Simulation summary

crystal  space group  system  functional  remark  result
Sc6As2Te3Se  P-1  chlorine atom occupying a tellurium lattice site (Cl_Te) (site 1 of 2), 1 out of 9  r²SCAN+SOC  doubtful: it includes the strain energy of another functional's geometry  substitution energy -0.12 eV
Pb6S5Se  P-3m1  tellurium atom occupying a sulfur lattice site (Te_S) (site 2 of 3), 1 out of 15  r2SCAN meta-GGA  -  substitution energy 0.66 eV
RhNbTaTi  P4mm  -  PET-OMat-S (machine-learned potential)  -  formation energy -0.35 eV/atom
Mo2V  P21/m  (001) slab, 14.9-Å-thick slab  r²SCAN+SOC  -  density of states within about 0.2 eV of the Fermi level 0.655 states/eV per atom
RuV2  P-3m1  -  PET-OMat-S (machine-learned potential)  -  volume 13.5 Å³/atom
alpha-V2O5  Pmmn  Re substituting for V, 1 in 8  r2SCAN meta-GGA  doubtful  lattice constant b 11.65 Å; lattice constant c 4.196 Å; mean distance from the doped site to its 5 nearest neighbours 1.844 Å
2H-SnS2  P-3m1  Ru substituting for Sn, 1 in 9  r²SCAN+rVV10  -  lattice constant a 3.649 Å; lattice constant c 5.876 Å; mean distance from the doped site to its 6 nearest neighbours 2.400 Å; change in volume per atom -2.151 %
AlPt2Ti  P4/mmm  -  PET-OMat-S (machine-learned potential)  -  shear modulus (Hill average) 61.96 GPa; Young's modulus (Hill average) 166.5 GPa; elastic constant C11 214.9 GPa; elastic constant C12 135.2 GPa; elastic constant C13 168.3 GPa; elastic constant C33 252.9 GPa
AuPd3P8  R-3  -  vdW-DF-C09  -  density of states within about 0.4 eV of the Fermi level 0.351 states/eV per atom
PdPt3  P63/mmc  (10-10) slab, 9.4-Å-thick slab  r²SCAN+D3(BJ)-ATM  -  work function 5.44 eV
V2Ti2C3  C2/m  (010) slab, 7.5-Å-thick slab  HISS  -  theoretical band gap 0.00 eV
FrCsKNbO4  I-4  -  HSE06 hybrid DFT  -  mean electron effective mass 0.48 m_e
ZnInGa3  P1  -  DFT (PBEsol)  -  density of states within about 0.4 eV of the Fermi level 0.355 states/eV per atom
AuMgBa  P4/nmm  (100) slab, 13.4-Å-thick slab  r2SCAN meta-GGA  -  mean distance to the nearest neighbour 2.951 Å; distance between the film's outermost nuclei 11.23 Å; shortest distance between two atoms 2.694 Å
MnFe3PdNi  Pm  Au substituting for Pd, 1 in 6  HSE06 hybrid DFT  doubtful: a reported test of magnetic order or of stability may not show what is said of it  net spin moment of the cell 86.63 μB; largest spin moment on one atom 3.936 μB
PdCoZr4  P4/mcc  -  HSE06 hybrid DFT  -  density of states within about 0.4 eV of the Fermi level 0.814 states/eV per atom
Sr2CaAu  Pnma  -  PET-OMAD-S (machine-learned potential)  -  bulk modulus 22 GPa
ordered GeS0.5Te0.5  P21/m  (010) slab, 4.0-Å-thick slab  HSE06 hybrid DFT  -  electron affinity 3.92 eV
CuNiYLa  F-43m  (110) slab, 9.8-Å-thick slab  HSE06 hybrid DFT  -  theoretical band gap 0.00 eV
Co3V  R-3m  (0001) slab, 8.0-Å-thick slab  r²SCAN+rVV10  doubtful  theoretical band gap 0.00 eV
2H-MoSe2  P63/mmc  hafnium atom occupying a molybdenum lattice site (Hf_Mo), 1 out of 8  DFT (PBEsol)  doubtful: it includes the strain energy of another functional's geometry  substitution energy -0.69 eV
AlGaMgSe2Te2  C2  -  DFT (PBEsol)  -  volume 28.2 Å³/atom
Ag2AuPt  R-3m  (11-20) slab, 5.6-Å-thick slab  optB88-vdW  -  work function 4.52 eV
AlSnS2  R-3m  -  HLE17  -  density of states within about 0.4 eV of the Fermi level 0.177 states/eV per atom